Calculated properties

| Formula | Space group | System | Functional | Remark | Result |
|---|---|---|---|---|---|
| amorphous InZnO_x (In/Zn = 1/2) | - | O atom (bonded to 1 In and 3 Zn; 3.65 Å from the defect) at interstitial H (charge -1; as H on metal; nearest metals Zn at 1.7 Å, Zn at 1.7 Å, Zn at 1.8 Å, Zn at 2.8 Å and In at 3.2 Å) | LAK on r2SCAN geometries | such values missed their lab check; a learned potential made the glass; it may ionize in a larger cell; usually not the lowest form at this charge | ¹⁷O C_Q -2.98 MHz |
| HCl/Ge(100) at a coverage of 0.8 HCl per nm², starting from the clean p(2×2) buckled-dimer surface | - | 1.28 nm² cell | r2SCAN+rVV10 | - | average Bader charge on added H atoms coordinated to 1 Ge -0.29 e; mean H-Ge bond length for added hydrogen bonded to 1 Ge 1.537 Å |
| H2O on an a-HfO2 slab with a surface density of 6.7 F per nm² | - | coverage 0.84 per nm², intact | r2SCAN+rVV10 | not checked against measurements; one small patch, and a learned potential made the glass; the surface is metastable, as it has a lower form; a bond of the surface opens | adsorption energy, defined as E(adsorbate/surface) − E(surface) − E(free adsorbate) -1.36 eV |
| TiBr4 on bare C54-phase TiSi2(001) | - | coverage 0.64 per nm², intact | optB88-vdW | partly dissociated, with a bond stretched by over 18%; the thin slab distorts; the surface is metastable, as it has a lower form | shortest Ti(adsorbate)-Si(surface) bond length 2.48 Å |
| isolated neutral Ne–Rh atom pair | - | lowest electronic state found, relative to the separate atoms | scalar-relativistic ωB97M-V | not checked against measurements | pair potential V(r) at r = 1.8 Å 1.710 eV; pair potential V(r) at r = 2 Å 0.654 eV; pair potential V(r) at r = 2.2 Å 0.249 eV; pair potential V(r) at r = 2.4 Å 0.140 eV; pair potential V(r) at r = 2.6 Å 0.103 eV; pair potential V(r) at r = 2.8 Å 0.002 eV |
| tBuNH2 adsorbed on bare CoSi2(111), ending in a Si-Co-Si trilayer | - | coverage 0.91 per nm², intact | vdW-DF2 | not checked against measurements | adsorption energy, defined as E(adsorbate/surface) − E(surface) − E(free adsorbate) -0.77 eV |
| amorphous In-Ga-Zn-O (In:Ga:Zn = 1:1:4) | - | O atom (bonded to 1 Ga and 2 Zn at 1.82 to 1.98 Å), defect-free, quenched sample 1 | r²SCAN | such values missed their lab check; a learned potential made the glass; the sign means little, as η is near 1 | ¹⁷O C_Q 4.71 MHz; asymmetry parameter η of the electric field gradient tensor 0.92 |
| rhombohedral IGZO | R3m | Na_In center, ordered model, charge -2, no free-carrier scattering, 1e20 defects/cm³, averaged over directions | PBEsol (partly with r2SCAN force constants) + T-matrix and Boltzmann transport | the same calculation in r2SCAN missed its lab check on dopants that give free carriers; the defect's scattering is probably a little low; the change in the bonds probably reaches beyond the atoms calculated; the real, disordered material conducts heat much less well | lattice contribution to thermal conductivity at 300 K including boundary scattering with Lb = 20 nm 4.88 W/m-K; lattice contribution to thermal conductivity at 300 K including boundary scattering with Lb = 100 nm 8.35 W/m-K; lattice contribution to thermal conductivity at 300 K including boundary scattering with Lb = 1000 nm 13.9 W/m-K |
| bare TiN(100) | - | ordered monolayer of the carboxylic acid C9H18O2 (R-COOH → RCOO* + ½ H2, R = octyl), 3.74 molecules per nm², 1 per cell | rev-vdW-DF2 | - | n(gauche) for the tail bonds 0 per cell; ⟨N_bonds⟩ (molecule–surface) 2 per molecule; average distance from the adsorbate's O to the surface Ti atoms it is bonded to 2.08 Å |
| RhCl(CO)* → RhCl* + CO* on Al/Rh-terminated RhAl(110) | - | - | harmonic transition-state theory on optB88-vdW//rev-vdW-DF2 | the same calculation in rev-vdW-DF2 missed its lab check on barriers | log10 k_fwd (s⁻¹) at 200 °C 3.6; log10 k_fwd (s⁻¹) at 300 °C 5.3; log10 k_fwd (s⁻¹) at 400 °C 6.4; base-10 logarithm of the per-site reverse rate constant in s⁻¹ at 300 °C and unit coverages 9.7 |
| bare Cu(111) | - | C atom (bonded to 3 H and Si; one of 3 alike) of intact adsorbed SiMe3Cl, coverage 1.14 per nm² | PBEsol ΔSCF on r2SCAN+rVV10 geometries | not checked against measurements; the hole is probably overscreened in this small cell | C 1s core-level shift relative to C bonded to 3 H and Si in gas-phase SiMe3Cl (adsorbate-free surface's work function added) -0.95 eV |
| a parallel bilayer of MoS2 sliding from AbA BcB to AbA CaC stacking | - | under a vertical pressure of 8 GPa, sites lettered from the bottom, anions in capitals | DFT-LDA | not checked against measurements | shear domain wall energy (Frenkel-Kontorova model) 2.029 eV/nm; tensile domain-wall energy per unit length in the FK model 3.266 eV/nm; tensile domain wall thickness in the FK model 3.01 nm |
| Ge-H cleavage by HF2⁻(aq) in GeH3-H | - | 3 further explicit waters, etchant at 1 mol/L, direct path with no adduct | B3LYP-D4/C-PCM | this method missed its lab check; ωB97M-V's barriers for Ge and SiGe are far above those from measured etch rates | G(top) − G(bottom) at 25 °C for the two points that set the ωB97M-V barrier 133.1 kJ/mol |
| OH-terminated amorphous Al2O3 (7.2 OH nm⁻²) | - | reaction Ru(tmm)(CO)3 → Ru(tmm)(CO)2* + CO (Ru(tmm)(CO)3 = tricarbonyl(trimethylenemethane)ruthenium) at a full inhibitor layer of bis(dimethylamino)dimethylsilane (bound by SiMe2(NMe2)2 + H* → SiC4H12N* + C2H7N; 1.8 per nm²), less one molecule per cell,, 1.11 nm² cell | ωB97M-V//r2SCAN+rVV10 | not checked against measurements; one patch of a glass that a learned potential made; the slab has a lower form | reaction energy with the products still adsorbed, referenced to the separated reactants -0.13 eV; reaction energy from the separated reactants to the separated products 0.22 eV |
| 1,3-c-C6H8 adsorbate on Ru(0001) | - | chd: 1,3-cyclohexadiene | rev-vdW-DF2 | this method missed its lab check on binding energies | harmonic Gibbs free energy of adsorption at 10 Pa and 200 °C -1.16 eV; harmonic Gibbs free energy of adsorption at 10 Pa and 300 °C -0.88 eV; harmonic Gibbs free energy of adsorption at 10 Pa and 400 °C -0.60 eV |
| SiIN(CH3)2(a) → N(CH3)2(a) + SiI(a) at the Si-terminated NbSi2(10-12) surface | - | - | rev-vdW-DF2 | this method missed its lab check | activation energy (Ea) relative to the adsorbed reactant state 0.40 eV |